DFT results

## InF2, freestanding sheet
PBE+U results
work function: 4.72 eV

## Ag3Cu2NiSn2 (space group Pmm2)
PBE results
density of states within about 0.2 eV of the Fermi level: 0.335 states/eV per atom

## Ti3VC2N2 (space group R3m), -3% biaxial strain in the (0001) plane
PBEsol results
strain normal to the (0001) plane: 2.000 %

## Pb3GeSn2 (space group Imm2)
r2SCAN results
volume: 36.3 Å³ per atom

## Zr2Se3S3, freestanding sheet
PBE+SOC results
calculated band gap: 0.53 eV

## Cs2AuSbBr6 (space group P4/mmm)
PBEsol results
remark: doubtful
density of states at the Fermi level: 0.154 states/eV per atom

## Ir (space group Im-3m)
SCAN results
remark: doubtful: the cell isn't fully relaxed
density of states within about 0.2 eV of the Fermi level: 2.472 states/eV per atom
mean Fermi velocity: 2.940 10⁵ m/s
largest spin moment on one atom: 0.000 μB
energy relative to the fcc structure: 810.8 meV/atom

## In3V3N8 (space group P-6)
PBE results
lattice constant a: 8.650 Å
lattice constant c: 3.284 Å
density: 4.756 g/cm³
mean distance to the nearest neighbour: 1.857 Å

## AlBNAs (space group P-6m2)
LDA results
volume: 14.8 Å³ per atom

## BaCaTi2O6 (space group Pm)
LDA results
hole mass (harmonic mean over directions): 1.175 m_e

## LiCrTiO4 (space group Imma)
PBEsol results
volume: 10.0 Å³ per atom

## NbW3S7Se (space group P3m1)
LAK results
remark: doubtful: it includes the strain energy of another functional's geometry
formation energy: -0.88 eV per atom